DFT results

r²SCAN gives C2 Ge2 V3 (P6_3/mmc) (spin-restricted) a calculated E_gap of 0.0 eV.

r²SCAN predicts that Fe1 Ru2 Ta1(111) (Fm-3m) has a specific surface energy of 3.1 J m-2.

r²SCAN predicts that Hf1 N2 Y1 (R-3m) has a shear elastic modulus of 164 GPa and a Young's modulus E of 396 GPa.

HSE predicts that ordered Mg0.5Hg0.5O (P6_3/mmc) has a calculated E_gap of 3.2 eV.